Al2SbP [I-42d], start: r²SCAN by G0W0 from r2SCAN → least direct gap by G0W0 from r2SCAN 2.06 eV, excess of the least direct gap over the band gap by G0W0 from r2SCAN 0.00 eV
zircon-type TaBO4, start: r²SCAN by G0W0 from r2SCAN → least direct gap by G0W0 from r2SCAN 5.69 eV, excess of the least direct gap over the band gap by G0W0 from r2SCAN 0.06 eV